* Y4AlSeS2 [P2/m]: DFT-r2SCAN heat of formation -1.71 eV atom⁻¹